Computed values

transition-state theory on r2SCAN+rVV10 predicts that the reaction Si-OH + CH3OH → Si-OCH3 + H2O of one molecule with one Si-OH bond in amorphous SiO2 with one OH group to six Si (modelled as Si36O75H6) (at one 1.61 Å bond picked for a low transition state, with the attacked Si bonded to 4 O, and the leaving O to 1 H and 1 Si at an angle of 121° to the bond) (remark: not checked against measurements; the glass is a bond-switching model; may be several orders of magnitude too high; the highest of 2 saddles; includes a lasting rearrangement of the glass; no tunnelling or back reaction) has a log10 per-bond rate (s⁻¹, equilibrated with 1 bar of gas, 25 °C) of -7.4. transition-state theory with Eckart tunneling on ωB97M-V//ωB97X-D3(BJ) gives the gas-phase reaction of VCl4 with CH3CH(CH3)OH to form V(CH3CH(CH3)O)Cl3 by proton transfer and HCl elimination (remark: this method missed its lab check on rates) a high-pressure-limit log₁₀(reaction efficiency per collision) at 100 °C of -6.5, a high-pressure-limit log₁₀(reaction efficiency per collision) at 200 °C of -6.3, a high-pressure-limit log₁₀(reaction efficiency per collision) at 300 °C of -6.2 and a high-pressure-limit log₁₀(reaction efficiency per collision) at 400 °C of -6.0. PBE0-D3(BJ)/SMD//B3LYP-D4 predicts that the aqueous oxidation of the Si-Si bond of Si(AsH2)(SiH3)(OH)-SiH3 (a cluster model of silicon with arsenic) by H2O2 (3 further explicit waters, etchant at 1 mol/L, multistep oxidation) (remark: this method missed its lab check; in ωB97M-V/SMD it lies below a neighboring minimum, so is no barrier from that side) has a ΔG‡(TS2, H transfer) measured from the separated reactants at 25 °C of 74.8 kJ/mol. r2SCAN+rVV10 predicts that PH3 on AlN(0001) with the top Al atoms 75% OH- and 25% H2O-covered (molecular adsorption, coverage 1.00 nm⁻²) (remark: the slab has an unscreened polarization field; the surface is metastable, as it has a lower form) has a net Bader charge of the adsorbate of 0.03 e and an adsorption-induced change in vacuum level, ΔE_vac of -0.15 eV.